Computed values

1. a-In-Zn-O (cation ratio In:Zn = 5:1), O atom (bonded to 2 In and 2 Zn; 3.02 Å from the defect) at interstitial H (charge -1; as H on metal; nearest metals In at 1.8 Å, In at 1.9 Å, In at 2.1 Å, Zn at 3.1 Å and In at 3.4 Å): HSE06 on r2SCAN geometries (remark: such values missed their lab check; a learned potential made the glass; the structure isn't a minimum in HSE06; usually not the lowest form at this charge) ¹⁷O quadrupole coupling C_Q (eQV_zz/h) -1.95 MHz
2. a-In-Zn-O (cation ratio In:Zn = 1:2), O atom (bonded to 2 In and 2 Zn; 3.38 Å from the defect) at interstitial H (charge +1; as a hydroxyl; nearest metals Zn at 2.4 Å, Zn at 2.5 Å, Zn at 2.6 Å, In at 2.7 Å and Zn at 3.0 Å): LAK on r2SCAN geometries (remark: such values missed their lab check; a learned potential made the glass) ¹⁷O quadrupole coupling C_Q (eQV_zz/h) 1.88 MHz
3. amorphous In-Ga-Zn-O (In:Ga:Zn = 1:3:2), O atom (bonded to 2 Ga and 2 Zn; 3.33 Å from the defect) at an O vacancy (charge 0; the missing O was bonded to 2 Ga and 2 Zn; nearest metals Zn at 1.5 Å, Ga at 1.5 Å, Zn at 2.3 Å, Ga at 2.3 Å and Ga at 3.5 Å): HSE06 on r2SCAN geometries (remark: such values missed their lab check; a learned potential made the glass) ¹⁷O quadrupole coupling C_Q (eQV_zz/h) 2.39 MHz
4. amorphous In-Zn oxide (In:Zn = 1:3), O atom (bonded to 1 In and 3 Zn at 1.96 to 2.14 Å), defect-free, quenched sample 7: r2SCAN with semicore states (remark: such values missed their lab check; a learned potential made the glass) ¹⁷O quadrupole coupling C_Q (eQV_zz/h) 1.75 MHz
5. amorphous In-Ga-Zn-O (In:Ga:Zn = 5:1:3), O atom (bonded to 3 In and 1 Zn at 1.94 to 2.36 Å), defect-free, quenched sample 5: r2SCAN with semicore states (remark: such values missed their lab check; a learned potential made the glass) ¹⁷O quadrupole coupling C_Q (eQV_zz/h) 2.25 MHz
6. a-In-Ga-O (cation ratio In:Ga = 1:5), O atom (bonded to 1 In and 2 Ga; 2.74 Å from the defect) at interstitial H (charge +1; as a hydroxyl; nearest metals Ga at 2.2 Å, Ga at 2.5 Å, In at 2.6 Å, Ga at 2.8 Å and Ga at 3.0 Å): LAK on r2SCAN geometries (remark: such values missed their lab check; a learned potential made the glass) ¹⁷O quadrupole coupling C_Q (eQV_zz/h) 5.16 MHz
7. amorphous In-Ga-Zn oxide (In:Ga:Zn = 3:1:2), O atom (bonded to 1 In and 2 Zn; 3.57 Å from the defect) at an O vacancy with one H 2.8 Å away (charge -1; as H on metal; the missing O was bonded to 1 In, 1 Ga and 2 Zn; the metals nearest to the vacant site are Ga at 1.5 Å, In at 1.8 Å, Zn at 2.7 Å, Zn at 2.9 Å and Zn at 3.0 Å): LAK on r2SCAN geometries (remark: such values missed their lab check; a learned potential made the glass; it may ionize in a larger cell; metals trap two of the electrons, and in HSE06 such forms are almost never as stable as charge +1) ¹⁷O quadrupole coupling C_Q (eQV_zz/h) 3.70 MHz
8. a-In-Ga-O (cation ratio In:Ga = 2:1), O atom (bonded to 3 In and 1 Ga; to 2 In and 1 Ga without the defect; 3.10 Å from the defect) at an O vacancy holding one H (charge -1; as H on metal; the missing O was bonded to 1 In and 2 Ga; nearest metals In at 1.5 Å, Ga at 2.1 Å, Ga at 2.1 Å, In at 3.2 Å and Ga at 3.4 Å): LAK on r2SCAN geometries (remark: such values missed their lab check; a learned potential made the glass; the structure isn't a minimum in HSE06; it may ionize in a larger cell; metals trap two of the electrons, and in HSE06 such forms are almost never as stable as charge +1) ¹⁷O quadrupole coupling C_Q (eQV_zz/h) 2.81 MHz